DFT results

1. Cs2BaNpO5 [Immm]: r2SCAN meta-GGA distance to the convex hull 29 meV per atom, cohesion energy 5.16 eV/atom, theoretical density 6.41 g/cm³, formation energy with SOC -2.748 eV/atom